First-principles data

crystal  system  functional  remark  valence band maximum below the vacuum level [eV]
PbSnO2  sheet  DFT-PBE  -  4.58
In5GaTe2Se4  freestanding sheet, biaxial strain ε∥ = -3%  revPBE  doubtful  4.85
Sn3Ge5S4Se4  freestanding sheet, biaxial strain ε∥ = +2%  DFT (LDA)  doubtful  4.99
CaSn3O4  freestanding sheet, biaxial strain ε∥ = +1%  HSE06@PBE  doubtful  5.73
TeMoO6  sheet, +3% biaxial strain in its plane  DFT-PBEsol  doubtful  7.57
MoSSe  sheet, +2% uniaxial strain in its plane, at right angles to a shortest lattice vector  DFT-PBE  doubtful  6.02
Sb2Se2Te  freestanding sheet, biaxial strain ε∥ = +2.25%  DFT-PBEsol  doubtful  5.58
MoO3  freestanding sheet, biaxial strain ε∥ = +1.5%  DFT (LDA)  -  8.84
GeSe  sheet  DFT-HSE06  -  4.48
Pb2Si4As3P3  freestanding sheet  DFT-PBE  doubtful  5.25
W2MoS6  freestanding sheet, +2.4% uniaxial strain along the shortest lattice vector  DFT-PBEsol  -  5.85
ZrPtS4  freestanding sheet  DFT-PBEsol  -  6.09
ZrPtSe2Te2  freestanding sheet  DFT-PBEsol  doubtful  4.70
Hf2SnS3Se3  freestanding sheet, biaxial strain ε∥ = +1.5%  DFT-PBE  -  6.08
SnPtS4  freestanding sheet, biaxial strain ε∥ = +0.5%  TPSS  -  6.25
GeP  freestanding sheet  r²SCAN+D3(BJ)  -  5.88
SnZnSe2  freestanding sheet  DFT-PBE  doubtful  5.47
Mo2S3Te  freestanding sheet, biaxial strain ε∥ = -1.5%  DFT-PBE  -  5.22
SnZnPCl  freestanding sheet  DFT-r2SCAN  doubtful  4.90
WMoTe4  freestanding sheet, biaxial strain ε∥ = -0.8%  PW91  -  4.82
GeSb2Se4  freestanding sheet  rev-vdW-DF2  doubtful  5.82
MoW3Se6Te2  sheet  HSE06@PBE  doubtful  4.91
CdI2  freestanding sheet, biaxial strain ε∥ = -1%  PW91  -  6.38
W2Mo2S5Se3  freestanding sheet, in-plane uniaxial ε = +3.6%, ⊥ shortest lattice translation  DFT-r2SCAN  doubtful  5.43